| crystal | case | functional | remark | wavenumber ν̃ of the lowest of three localised chlorine vibrations in a static lattice [cm⁻¹] | vibrational wavenumber of Cl in the frozen host (intermediate mode of three) [cm⁻¹] | ν_max(Cl) (highest of 3 modes, fixed host) [cm⁻¹] |
|---|---|---|---|---|---|---|
| atomic Cl on the Si-terminated C49-TiSi2(021) surface | axes a < c < b, 1.2 Cl atoms/nm², most stable site | rev-vdW-DF2 | the real surface would probably be partly covered by its own adatoms | 105 | 141 | 277 |